RPBE run on BAs, 2D form finished: lowest optical-branch frequency at the BZ center (negative for an imaginary mode) = 166.6 cm^-1